At the transition-state theory on r2SCAN+rVV10 level, bis(cyclopentadienyl)ruthenium adsorbed on (0001) surface of β-Si3N4 bearing 6.0 Si-H bonds and 6.0 NH groups per square nanometer (surface cell area 1.50 nm²) (remark: not checked against measurements) shows an Arrhenius activation energy of molecular desorption at 250 °C of 0.52 eV, a log10(A_des / s⁻¹) for molecular desorption at 250 °C of 16.7, a decadic logarithm of the molecular desorption rate constant in s⁻¹ at 150 °C of 10.4, a decadic logarithm of the molecular desorption rate constant in s⁻¹ at 250 °C of 11.6, a decadic logarithm of the molecular desorption rate constant in s⁻¹ at 350 °C of 12.4 and a decadic logarithm of the molecular desorption rate constant in s⁻¹ at 450 °C of 13.0.